Simulation summary

We ran r²SCAN on Mg3MnO4 (space group R-3m) and found that its site magnetic moment (max.) is 4.16 Bohr magnetons, its net magnetization is 0.00 T and its energy of the lowest non-ferromagnetic order relative to the ferromagnetic state is -76 meV per magnetic atom.
When Ca2S4Sn (space group P-4) (wavelength: 589) is calculated with HSE06 with independent particles, at long wavelengths, the HSE06 independent-particle refractive index in the long-wavelength limit is 2.10 and the Δn(ω→0) (IPA on HSE06 bands) is 0.115.
We ran r²SCAN on BiO6Pb2 (space group P-3) and found that its magnetization M is 0.00 μB/atom.
When CsN3O6 (space group P1) is calculated with HSE, the theoretical smallest direct gap is 3.22 eV and the theoretical SOC-corrected band gap is 3.22 eV.
We ran r²SCAN on AlPtY(0001) surface (space group P-6m2) and found that its surface energy is 1.29 J m⁻².
We ran r²SCAN on NbTcP2 (space group P-6m2) and found that its density is 7.07 g/cm³, its decomposition energy (negative if stable) is 89 meV atom⁻¹, its cohesion energy is 5.64 eV per atom and its electronic DOS g(EF) is 0.51 per eV per atom.
We ran r²SCAN on SrInRhO4 (space group Pmc21) and found that its theoretical energy gap is 1.18 eV.
We ran r²SCAN on CoRhSnV (space group F-43m) and found that its bulk modulus K is 186 GPa.
When Mg3TiO5 (space group P-1) is calculated with r²SCAN, the magnetization M is 0.00 μB/atom.
When MgBe3O4 (space group I-42m) is calculated with HSE, the volume per atom is 7.9 Å^3/atom.
When F2K2O5SrTc2 (space group I4/mmm) is calculated with r²SCAN, the theoretical energy gap is 1.23 eV.
We ran r2SCAN+U on CrO3PtZn (space group P1) and found that its site magnetic moment (max.) is 2.37 Bohr magnetons, its net magnetization is 0.00 T, its abs(P(EF)) is 0.00 % and its energy of the lowest non-ferromagnetic order relative to the ferromagnetic state is -49 meV per magnetic atom.